[LC-ωPBE-D3(BJ)/SMD//B3LYP-D4] cleavage of the Ge–Ge bond in Ge(GeH3)(OH)2-GeH3 (Ge cluster model) by F⁻ in aqueous solution, 2 additional explicit water molecules, 1 M etchant, associative mechanism (remark: this method missed its lab check): free energy of the product complex with respect to the isolated reactants at 25 °C = 12.6 kJ mol⁻¹
[DFT (PBEsol)] polar orthorhombic (Pca21) ZrO2 with Sc on 12.5% of the cation sites and compensating vacancies on 3.12% of the O sites, (001) film at 0% biaxial strain, one quasi-random Zr28Sc4O62 cell, single domain, axis 1 the long one and 3 along the polarization as counted from fluorite (remark: not checked against measurements): elastic constant C11 = 306 GPa, elastic constant C22 = 373 GPa, elastic constant C33 = 384 GPa, elastic constant C23 = 130 GPa, elastic constant C13 = 105 GPa, elastic constant C12 = 136 GPa
[r2SCAN+rVV10] a shorted capacitor of wurtzite Al0.86Sc0.14N (0001) between N-ended TaN(111) electrodes, 8 cation planes thick, ordered alloy with zigzag chains of the rarer cation, rock-salt TaN strained to fit the film, abrupt single-domain model, at the interface that the polarization points away from (remark: not checked against measurements; an electrode reconstructed): distance between the film's outermost cation plane and the first electrode plane = 3.27 Å, buckling of the interfacial electrode plane = 0.58 Å, net charge of the nearer electrode half by Bader partitioning, normalised to interface area = 2.68 e/nm², average net Bader charge of the outermost N in the film = -2.13 e, maximum height of the film's N atoms above its outermost cation plane = 0.78 Å
[RPBE//rev-vdW-DF2] SiH3Cl* → SiH2Cl* + H* on Br-precovered, Si-terminated Mo3Si(110) (7.4 Br/nm²), 1.35 nm² of surface per periodic cell (remark: the layer rearranges into a higher form than its reference, and a lower one may exist; the reactant is unbound in this method, so this means little): forward barrier E_a,fwd, referenced to the adsorbed reactant = 1.83 eV
[r2SCAN+rVV10] GaP (110) surface, otherwise clean, reaction C2H5* → H* + C2H4(g) (β-hydride elimination; the group's β H atom goes to a surface P atom that is bonded to its site) at two bonded surface atoms (Ga-C2H5 and bare P), cell cross-section 1.25 nm² parallel to the surface (remark: not checked against measurements): ΔE_rxn (separated products) = 1.20 eV, reaction energy with products still adsorbed = 0.62 eV, desorption energy of the gaseous product = 0.58 eV
[r2SCAN on r2SCAN+rVV10 geometries] glassy Y2Si2O7, one N2 molecule, site of lowest insertion energy in one supercell, nearest atom of the unperturbed glass 2.47 Å from its center, tightest contact N–O 2.54 Å (remark: not checked against measurements; a learned potential made the glass): E_sol (vs. free gas, < 0 if bound) = 0.57 eV
[HSE06-D3(BJ)//r2SCAN+rVV10] otherwise bare β2(2×4)-reconstructed GaAs(001) surface, reaction PH2* + H* → PH* + H2(g) (elimination from an adsorbed fragment; the group's H leaves with the other site's H) at a threefold atom at the trench's edge and the dimer atom that it bears (Ga-PH2 and As-H), cell cross-section 2.55 nm² parallel to the surface (remark: not checked against measurements): energy change of reaction to the separated products at the most favorable site identified = 0.97 eV
[r2SCAN on r2SCAN+rVV10 geometries] freestanding AlN thin film with (0001) orientation and 7 cation layers derived from the wurtzite structure (P63mc), p(2×2), +P face capped with 3 OH⁻ and −P face with 3 H⁺, 1 Sc on Al sites per 33 Å², dopants in the central layers (remark: not checked against measurements): solution energy (taking up rock-salt ScN and giving off wurtzite AlN) = 1.436 eV per Sc
[G0W0@ωB97X-D3(BJ)//ωB97X-D3(BJ)] gaseous HfBr(NMe2), name: bromo(dimethylamido)hafnium (remark: not checked against measurements; the spin-orbit correction may lower a closed shell slightly too much): IE of occupied level 13, numbered from the top with degenerate levels merged = 23.4 eV, IE of occupied level 14, numbered from the top with degenerate levels merged = 27.7 eV
[r2SCAN+rVV10] Cl-covered GaN(0001) having three Cl atoms for each four uppermost Ga, ligand transfer Cl* + HCOOH → HCOO* + HCl, which hands HCOO to a top Ga atom (originally bonded to 3 N and 2 Cl), simulation cell with a 1.05 nm² cross-section parallel to the surface (remark: this method missed its lab check on barriers; a higher saddle may lie on the way; other bonds change too; the polar slab has an unscreened field): transition-state energy relative to the adsorbed products = 0.08 eV
[PBEsol on r2SCAN geometries] ZrSi2 (No. 63), vacancy-assisted Ir migration, on Zr's site, paired with a Zr vacancy, axes c < a < b (remark: not checked against measurements): binding energy of the solute–vacancy pair (positive values mean binding) = 0.05 eV
[HSE06 hybrid DFT] cubic Y2O3 (Ia-3), Cu on Y's site, charge 0, spin 1, on the Y site with 6 O at a mean 2.28 Å, about S6 symmetry, nucleus: Y with 6 O at 2.24 to 2.33 Å, 3.97 Å from the atom with the most spin, mean of 6 alike (remark: hardly checked against measurements for such a metal; the isotropic part lacks core polarization): ⁸⁹Y isotropic hyperfine coupling constant = -1.14 MHz, A_dip(⁸⁹Y) (A∥ = A_iso + 2A_dip) = -0.38 MHz
[r2SCAN on HSE06 geometries] alpha-quartz SiO2 (P3221), Os on Si's site, charge -1, spin 3/2, about C2 symmetry, nucleus: Si with 4 O at 1.60 to 1.63 Å, 3.01 Å from the atom with the most spin, mean of 2 alike (remark: the isotropic part lacks core polarization): ²⁹Si Fermi contact term = -3.45 MHz, axial spin-dipolar term b of the ²⁹Si A-tensor (A∥ = a_iso + 2b) = -0.77 MHz
[PBEsol ΔSCF on r2SCAN+rVV10 geometries] pristine platinum (111) substrate, N atom (bonded to 2 C, and to Pt of the surface) of intact adsorbed pyridine, adsorbate coverage of 0.94 per nm² (remark: its lab check passed, but had no case like this): E_B(N 1s) (E_F = 0, calibrated to one experimental line) = 398.03 eV
[ωB97M-V/SMD//B3LYP-D4] aqueous-phase scission of the germanium–oxygen bond in Ge(SiH3)3-OH (a molecular model for SiGe) by HCl, 3 more explicit waters, c(etchant) = 1 mol/L, etchant preassembled, direct reaction with no adduct, alternative to the lowest route found (remark: this method missed its lab check): activation free energy at 25 °C (largest rise from the reactants or any earlier minimum) = 21.3 kJ mol⁻¹
[r2SCAN meta-GGA] amorphous In-Ga-Zn oxide (In:Ga:Zn = 1:1:2), Zn atom (bonded to 4 O; to 5 O without the defect; 2.42 Å from the defect) at an O vacancy (charge +2; the missing O was bonded to 1 In, 1 Ga and 1 Zn; nearest metals In at 2.2 Å, Ga at 2.3 Å, Zn at 2.4 Å, Zn at 3.2 Å and Zn at 3.3 Å) (remark: such values missed their lab check; a learned potential made the glass): ⁶⁷Zn NMR quadrupolar coupling parameter C_Q = 19.6 MHz, electric field gradient asymmetry parameter = 0.82
[ωB97M-V/SMD//B3LYP-D4] third transition state in the aqueous cleavage of the Si-N bond of Si(NH2)2(OH)-NH2 (a cluster model of silicon nitride) by HO2⁻ (keeping its O-O bond), 3 further explicit waters, etchant at 1 mol/L, associative path; at this point: H transfer: WBI of the Si–N bond to the leaving group = 0.37, intrinsic atomic orbital partial charge on the central silicon atom = 1.74 e, intrinsic atomic orbital (IAO) charge of the departing nitrogen = -0.77 e
[r2SCAN molecular dynamics] H-passivated Si(110) (one H per top-layer Si), recoil ejection of H from the surface, θ = 25° from the outward normal, φ random over open azimuths, highest atom H bound to the surface by 1 H-Si bond, 1.25 nm² cell, T = 0 K (remark: this method missed its lab check on differences between elements' cohesive energies): energy threshold for recoil-induced ejection (E_thr) = 3.67 eV, recoil threshold in units of the frozen-atom removal energy = 1.05
[PBEsol on r2SCAN+rVV10 geometries] rutile TiO2 with 1 Ti replaced by In and 1 by V in a supercell of 16 formula units, lowest-energy configuration in the search, zero-stress geometry, symmetry Cm, a ≤ b along the parent rutile axes (remark: not checked against measurements): average Born effective charge of V along the a axis = 6.12 e, mean vanadium dynamical effective charge along the b axis = 6.12 e, site-averaged BEC of V along c = 6.29 e, average Born effective charge of O along the a axis = -2.96 e, mean oxygen dynamical effective charge along the b axis = -2.96 e, site-averaged BEC of O along c = -3.54 e
[r2SCAN meta-GGA] layered hexagonal (held flat) ZnO with Cd on 8.33% of the cation sites, clamped to the wurtzite phase's (0001) plane at -2% biaxial strain, one quasi-random Zn44Cd4O48 cell (remark: not checked against measurements): energy relative to the wurtzite film = 333.9 meV per formula unit
[CCSD(T)//ωB97X-D3(BJ)] protonolysis reaction SnCl4 + CH3C(O)OH → Sn(CH3C(O)O)Cl3 + HCl in the gas phase: H(products) − H(reactants) at 298 K = 14.4 kJ mol⁻¹
[HSE06 hybrid DFT] baddeleyite-type HfO2, defect pair of an O vacancy and Si replacing Hf, oxygen site having 3 hafnium neighbours, mean distance 2.08 Å, excess of spin-up over spin-down worth 1 μB at charge -1 and 0 μB at charge -2 (remark: such values missed their lab check): Franck–Condon shift d_FC in charge state -1, from the geometry of charge state -2 = 0.82 eV, dimensionless Huang–Rhys coupling constant S for the defect relaxing in charge state -1 from its charge -2 geometry = 23, 1D effective phonon energy ħΩ, charge -1, -1/-2 CCD = 27 meV, Franck–Condon shift d_FC in charge state -2, from the geometry of charge state -1 = 0.74 eV, dimensionless Huang–Rhys coupling constant S for the defect relaxing in charge state -2 from its charge -1 geometry = 21, 1D effective phonon energy ħΩ, charge -2, -1/-2 CCD = 26 meV
[r2SCAN meta-GGA] amorphous Ga-Zn oxide (Ga:Zn = 2:1), O atom (bonded to 4 Zn at 1.89 to 2.07 Å), defect-free, quenched sample 7 (remark: such values missed their lab check; a learned potential made the glass): ¹⁷O quadrupole coupling C_Q (eQV_zz/h) = -3.57 MHz, electric field gradient asymmetry parameter = 0.64
[optB88-vdW//rev-vdW-DF2] elementary step CH3OH* ⟶ CH2OH* + H* on a Rh(211) surface precovered with hexafluoroacetylacetonate at 1.7 nm⁻², 1.78 nm² cell, hfac: hexafluoroacetylacetonate (remark: the same calculation in rev-vdW-DF2 missed its lab check on clean surfaces' barriers; the layer has a lower arrangement that the search missed; the layer rearranges into a higher form than its reference, and a lower one may exist; the search may have missed a lower arrangement of the layer; any barrier to entering the layer is left out): saddle-point energy with respect to the gaseous reactant = -0.58 eV
[r2SCAN meta-GGA] Mo (Im-3m), Cu-F pair (Cu on Mo's site and F off-centre on a vacant Mo site), 108-site supercell, 2.38 Å apart, on lattice sites 3.15 Å apart, sharing no host neighbours, F beside 4 Mo: change in relaxation volume upon pair formation = -0.1 Å^3, largest displacement among the host lattice atoms = 0.05 Å, net Bader charge of copper = -0.35 e, minimum Cu-Mo distance = 2.61 Å, offset Δr(Cu) from the lattice site = 0.30 Å, net Bader charge of fluorine = -0.80 e
[LAK on r2SCAN geometries] amorphous In-Ga mixed oxide with a molar In-to-Ga ratio of 1:1, In atom (bonded to 6 O; 3.40 Å from the defect) at an O vacancy holding two H (charge +2; as one H on metal and a hydroxyl; the missing O was bonded to 3 Ga; nearest metals Ga at 1.9 Å, Ga at 2.0 Å, Ga at 2.4 Å, In at 3.3 Å and Ga at 3.3 Å) (remark: such values missed their lab check, which had only other elements; a learned potential made the glass): ¹¹⁵In NMR quadrupolar coupling parameter C_Q = 191 MHz
[r2SCAN meta-GGA] C substituting for Si at the coincidence interface of B20 CoSi(001) with bcc Ta(110), most stable site, one solute atom per 1.15 nm², matched at 6:15 surface cells, rotated by 1°, Ta strained by 2.7% and -3.2% (remark: an idealized interface, with no sites tried inside the Ta; r2SCAN probably overstates its magnetism; a lower structure may exist; a lower, rearranged form isn't counted; may not be fully relaxed; the host has moments that may be an artifact; the interface was relaxed in a higher electronic state): d_min(C-Co) at the C solute = 1.83 Å, d_min(C-Ta) at the C solute = 2.11 Å, net atomic charge of the C solute (Bader) = -1.18 e, V_Voronoi of the C solute = 9.3 Å^3
[HSE06 on r2SCAN geometries] amorphous In-Ga-Zn oxide (In:Ga:Zn = 1:2:1), O atom (bonded to 2 Ga and 1 Zn at 1.82 to 2.00 Å), defect-free, quenched sample 6 (remark: such values missed their lab check; a learned potential made the glass): ¹⁷O quadrupole coupling C_Q (eQV_zz/h) = 5.14 MHz
[DD-PBE0 on HSE06 geometries] w-AlN, Mn replacing Al, charge +1, spin 3/2, about Cs symmetry, nucleus: Al with 4 N at 1.87 to 1.94 Å, 3.05 Å from the atom with the most spin, mean of 2 alike: ²⁷Al quadrupolar coupling constant = 5.89 MHz, spin density integrated over the atom's Voronoi cell = 0.004 electrons
[PBEsol on r2SCAN+rVV10 geometries] 6-cation-layer brookite TiO2(010) slab in vacuum, indexed with a = 9.2 Å, b = 5.4 Å, c = 5.1 Å, coverage of 5 H2O per 47 Å² on each surface (remark: not checked against measurements; some molecules are loosely bound and turn easily; sensitive to the arrangement of H): unsigned vacuum potential jump ΔV_vac between opposite faces = 0.00 eV
[LAK on r2SCAN geometries] amorphous In-Ga-Zn oxide (In:Ga:Zn = 3:1:2), O atom (neighbours Ga at 1.86 Å (which has 4 O), Ga at 1.88 Å (4 O), Ga at 1.89 Å (3 O); 3.09 Å from the defect) at an O vacancy with one H 3.6 Å away (charge 0; as H on metal; the missing O was bonded to 3 In and 1 Ga; the metals nearest to the vacant site are Zn at 1.7 Å, Ga at 1.8 Å, In at 2.5 Å, Zn at 2.9 Å and Zn at 3.5 Å) (remark: a learned potential made the glass; this form is never the stable one in HSE06): l = 0 component of the spin population in the atom's PAW augmentation sphere = 0.007 electrons, p-projected spin density integrated over the atomic PAW sphere = 0.047 electrons
[HSE06 hybrid DFT] Si3N4 on the polar faces of Al0.25Ga0.75N, N atom (bonded to 3 Si at 1.70 to 1.86 Å; 1.9 Å from the defect's centre; 3.6 Å into the amorphous Si3N4 from the interface at the N face (000-1) of Al0.25Ga0.75N) at a Si dangling bond (backed by three N) (charge -1; 5.2 Å into the amorphous Si3N4 from the interface at the N face (000-1) of Al0.25Ga0.75N) in a stack (remark: one small model of the interface): ground-state intrinsic atomic orbital charge q_IAO of N = -1.12 e